Formula, Symmetry, Case, Method, Remark, "Binding energy Eb between the vacancy and the O interstitial (zero-point vibrations omitted, positive if binding is favourable) [eV]", "Eb(O–vacancy) for interstitial O (positive = bound, incl. r²SCAN ZPE) [eV]"
V2AlC, P63/mmc, "one O atom captured by the C monovacancy, oxygen with 6 V in its first coordination shell", r2SCAN+rVV10 on rescaled r2SCAN geometries, not checked against measurements, 1.34, 1.35
NbB2, P6/mmm, "O trapped at a vacancy of B, O next to 1 B", PBEsol on rescaled r2SCAN geometries, "not checked against measurements; the real crystal is probably full of vacancies, unlike this ideal one", 1.16, 1.21